Q: What does PW91 give for rock-salt NbC [Fm-3m]?
A: The density of states N(E) averaged over approximately EF ± 0.2 eV is 0.372 states/eV per atom and the average band velocity magnitude at EF is 8.008 10⁵ m/s.

Q: What does WC give for InAg (11-20) [P-6m2, hexagonal] (6.5 Å slab)?
A: The density of states N(E) averaged over approximately EF ± 0.2 eV is 0.395 states/eV per atom.

Q: What does GGA-PBE give for SnNi2Sc2 [P4/mbm, tetragonal]?
A: The density of states N(E) averaged over approximately EF ± 0.2 eV is 0.708 states/eV per atom.

Q: What does DFT-LDA give for anti-CdCl2-type diyttrium carbide (11-20) (10.7 Å slab)?
A: The density of states N(E) averaged over approximately EF ± 0.2 eV is 0.896 states/eV per atom.

Task: estimate the rSCAN result for a (10-10) thin film of gallium phosphide (t ≈ 10 Å, outermost P atoms replaced with Sb) (remark: doubtful).
Answer: density of states N(E) averaged over approximately EF ± 0.2 eV 0.079 states/eV per atom

Task: estimate the rVV10 result for Ru2TaTi (110) [P4/mmm, tetragonal] (8.7 Å slab) (remark: doubtful).
Answer: density of states N(E) averaged over approximately EF ± 0.2 eV 0.740 states/eV per atom

Q: What does GGA-PBE give for Ti2CN (10-10) [R-3m, rhombohedral] (3.5 Å slab)?
A: The density of states N(E) averaged over approximately EF ± 0.2 eV is 0.388 states/eV per atom.

Task: estimate the GGA-PBE result for ordered Hf0.5Zr0.5Si (100) [P2_1/m, monoclinic] (15.9 Å slab).
Answer: density of states N(E) averaged over approximately EF ± 0.2 eV 0.462 states/eV per atom

Task: estimate the GGA-PBEsol result for NiCoSi2 (001) [P2_1, monoclinic] (8.8 Å slab).
Answer: density of states N(E) averaged over approximately EF ± 0.2 eV 0.494 states/eV per atom

Q: What does GGA-PBEsol give for tricobalt boride (001) [Pnma, orthorhombic] (8.7 Å slab)?
A: The density of states N(E) averaged over approximately EF ± 0.2 eV is 1.066 states/eV per atom, the spin polarisation in the vicinity of the Fermi level is -55.94 % and the largest local magnetic moment (spin contribution) is 1.552 μB.

Q: What does r²SCAN give for TlNi2S2 (100) [I4/mmm, tetragonal] (7.4 Å slab)?
A: The density of states N(E) averaged over approximately EF ± 0.2 eV is 0.927 states/eV per atom.

Task: estimate the GGA-PBE result for Sn2Cu2AuPd (100) [I4mm, tetragonal] (4.0 Å slab).
Answer: density of states N(E) averaged over approximately EF ± 0.2 eV 0.446 states/eV per atom

Q: What does GGA-PBE give for SnMgNi2 (110) [Fm-3m, cubic] (12.9 Å slab)?
A: The density of states N(E) averaged over approximately EF ± 0.2 eV is 0.514 states/eV per atom.

Q: What does GGA-PBEsol give for NbHfN2 (001) [Pmmn, orthorhombic] (15.8 Å slab)?
A: The density of states N(E) averaged over approximately EF ± 0.2 eV is 0.344 states/eV per atom.

Q: What does optB88-vdW give for Fe3Mn [Cmmm, orthorhombic]?
A: The density of states N(E) averaged over approximately EF ± 0.2 eV is 1.022 states/eV per atom, the average band velocity magnitude at EF is 3.019 10⁵ m/s, the spin polarisation in the vicinity of the Fermi level is 42.84 % and the largest local magnetic moment (spin contribution) is 2.285 μB.

Task: estimate the GGA-PBEsol result for CuPd3 (100) [I4/mmm, tetragonal] (3.8 Å slab).
Answer: density of states N(E) averaged over approximately EF ± 0.2 eV 1.679 states/eV per atom

Q: What does optB88-vdW give for the (100) surface of RuC2 [Pmmn] (3.8 Å film)?
A: The density of states N(E) averaged over approximately EF ± 0.2 eV is 0.883 states/eV per atom.

Task: estimate the GGA-PBE result for a (100) film of MoPt (about 11 Å thick ({0001} on the underlying hexagonal axes)).
Answer: density of states N(E) averaged over approximately EF ± 0.2 eV 0.953 states/eV per atom

Task: estimate the DFT-LDA result for TaScC2 (11-20) [R-3m, rhombohedral] (6.3 Å slab).
Answer: density of states N(E) averaged over approximately EF ± 0.2 eV 0.217 states/eV per atom

Task: estimate the DFT-LDA result for MoWTa (100) [Fmm2, orthorhombic] (4.7 Å slab).
Answer: density of states N(E) averaged over approximately EF ± 0.2 eV 1.397 states/eV per atom

Task: estimate the GGA-PBE result for Ta2Zr3C5 (100) [R-3m, rhombohedral] (11.2 Å slab).
Answer: density of states N(E) averaged over approximately EF ± 0.2 eV 0.471 states/eV per atom

Task: estimate the r²SCAN result for the (010) surface of Pt2SeTe3 [Cm] (6.0 Å film).
Answer: density of states N(E) averaged over approximately EF ± 0.2 eV 0.425 states/eV per atom

Task: estimate the GGA-PBE result for the (010) surface of Pd2SiGe [Pmc21] (18.5 Å film).
Answer: density of states N(E) averaged over approximately EF ± 0.2 eV 0.387 states/eV per atom

Q: What does GGA-PBE give for NbVN2 [P3m1, trigonal]?
A: The density of states N(E) averaged over approximately EF ± 0.2 eV is 0.555 states/eV per atom and the average band velocity magnitude at EF is 2.634 10⁵ m/s.